DFT results

We ran r²SCAN+rVV10 on a (120) slab of orthorhombic SiI2Br in Pnma, No. 62 and found that its surface energy σ is 0.12 J m-2.
When the (0001) surface of Fe6Co in R-3m is calculated with DFT (r2SCAN), the surface energy σ is 2.76 J m-2.
When a (10-1) slab of monoclinic Th2OsSn in P21/m, No. 11 is calculated with r²SCAN+rVV10, the surface energy σ is 1.20 J m-2.
We ran DFT (r2SCAN) on the (213) surface of chalcopyrite BeSnAs2 in I-42d (remark: may be polar) and found that its surface energy σ is 0.96 J m-2.
When a (11-2) slab of monoclinic ethenetetracarbonitrile in P21/c, No. 14 is calculated with r²SCAN+D4, the surface energy σ is 0.14 J m-2.
When a (107) slab of tetragonal Mn2Pd3 in I4/mmm, No. 139 is calculated with DFT (r2SCAN), the surface energy σ is 1.61 J m-2.
When a (10-10) slab of trigonal Ti3NbAl2 in P-3m1, No. 164 is calculated with DFT (r2SCAN), the surface energy σ is 2.33 J m-2.
We ran r²SCAN+U on a (001) slab of monoclinic rubidium tetratitanate in C2/m, No. 12 and found that its surface energy σ is 0.55 J m-2.